{"compound": "LaCoAl5", "space_group": "#123", "method": "HSE06", "single-crystal elastic constant C33 [GPa]": 201.9, "single-crystal elastic constant C44 [GPa]": 61.28, "polycrystalline Poisson's ratio ν (Hill average)": 0.190, "longitudinal acoustic velocity (polycrystalline average) [km s⁻¹]": 6.542, "v_t (polycrystal) [km s⁻¹]": 4.047, "θ_D^el [K]": 504.0}
{"compound": "MgScInSi", "space_group": "#47", "method": "HSE12s", "bulk modulus B [GPa]": 70}
{"compound": "Sn4TiS4Se6", "space_group": "P3m1", "system": "at 1 GPa", "method": "rVV10", "frequency of the lowest Γ-point optical mode (negative values denote imaginary frequencies) [cm-1]": -38.83}
{"compound": "CsRbLi2Se2", "space_group": "P4mm", "method": "LDA", "reciprocal of the direction-averaged inverse hole effective mass [m0]": 0.830}
{"compound": "RhAlCu4", "space_group": "#123", "method": "LDA", "density of states within about 0.2 eV of the Fermi energy [states/eV per atom]": 0.502}
{"compound": "ordered Ba0.5Sr0.5Zn2", "space_group": "#71", "method": "PBEsol", "volume per atom [A^3/atom]": 25}
{"compound": "bcc V", "method": "revTPSS", "density of states within about 0.4 eV of the Fermi energy [states/eV per atom]": 1.643, "direction-averaged Drude plasma frequency [eV]": 8.305, "orientation-averaged ρλ product [10⁻¹⁶ Ω m²]": 3.422, "expt.": "plasma energy 5.29 eV (from infrared Drude fit, optical)"}
{"compound": "Al4BAs5", "space_group": "#160", "method": "PBEsol", "volume per atom [A^3/atom]": 21}